Simulation summary

Mg5Tl3 in Cmmm was studied in r2SCAN, where its density equals 6.58 g/cm³, its energy above competing phases equals 11 meV/atom, its cohesive energy equals 1.90 eV/atom and its states at Fermi level equals 0.34 per eV per atom.
Ti₂VIn in P4/mmm was studied in r2SCAN, where its energy of formation equals -0.19 eV/atom.
Cd4TeSeS2 in I-4 was studied in r2SCAN+rVV10, where its density equals 5.34 g/cm³, its energy above competing phases equals 16 meV/atom and its cohesive energy equals 2.77 eV/atom.
Lu₂TiO₅(001) surface in Ama2 was studied in r2SCAN, where its surface energy equals 0.94 J/m2.